Calculated properties

DFT (r2SCAN) gives LuCuSn in P6₃/mmc, #194 an interband ε_2 at 0.5 eV of 13, an interband ε_2 at 0.75 eV of 35, an interband ε_2 at 1 eV of 49, an interband ε_2 at 1.25 eV of 25, an interband ε_2 at 1.5 eV of 21 and an interband ε_2 at 2 eV of 17. DFT (r2SCAN) gives LiBa₂Si₃ in Fddd, #70 an electron effective mass m_e* along the a direction of 0.51 m0, an electron effective mass along the b axis of 0.54 m0 and a conduction-band effective mass along c of 2.1 m0. r²SCAN+rVV10 gives Dy₆FeTe₂ in P-62m, #189 a lightness in the CIE L*a*b* color space of 75, a redness (a*) of -5, a b* coordinate in CIELAB colour space of 9 and a colour coordinate C* (CIELAB) of 10. DFT (r2SCAN) predicts that Ta2Nb5Au in I4/mmm has a σ_abs/V for a small spherical nanoparticle in water at λ = 400–700 nm of 13 μm²/μm³ and a σ_abs/V for a small spherical nanoparticle in water at λ = 700–1350 nm of 3.2 μm²/μm³. DFT (r2SCAN) gives AgAlF5 in Immm a mass density of 4.24 g/cm3. DFT (r2SCAN) predicts that Sr₂Ir₄InGe₃ in P-4m2, #115 has an average Bader volume of Sr of 17.1 Å^3, an average Bader volume of Ir of 23.9 Å^3, an average Bader volume of In of 17.1 Å^3 and an average Bader volume of Ge of 16.0 Å^3. r²SCAN+rVV10 gives Na₂TlScBr₆ in R3, #146 a d_NN(Sc–Br) of 2.65 angstrom, a d_NN(Na–Br) of 2.87 angstrom and a d_NN(Tl–Br) of 3.15 angstrom. r²SCAN+rVV10 predicts that La₂YP₃ in I4/mmm, #139 has a lightness in the CIE L*a*b* color space of 63, a redness (a*) of 3, a b* coordinate in CIELAB colour space of -1 and a colour coordinate C* (CIELAB) of 3.